DFT results

MgF2 surface with (110) orientation, top Mg atom (originally bonded to 5 F) carrying 2 tfac (the surface has 2 F fewer; tfac = trifluoroacetylacetonate), 1.58 nm² cell | r2SCAN+rVV10 (remark: a state may be metastable) | Bader charge of the Mg atom 1.79 e | total Bader charge of the ligands -1.77 e | outward displacement of the Mg atom 0.26 Å | length of the Mg atom's shortest bond to the surface 1.93 Å | number of the Mg atom's remaining bonds to the surface 4
MgCl2 surface with (10-14) orientation, top Mg atom (originally bonded to 5 Cl) carrying 2 OH (the surface has 2 Cl fewer), 1.56 nm² cell | r2SCAN+rVV10 | Bader charge of the Mg atom 1.75 e | total Bader charge of the ligands -1.76 e | outward displacement of the Mg atom -0.32 Å | length of the Mg atom's shortest bond to the surface 2.39 Å | number of the Mg atom's remaining bonds to the surface 3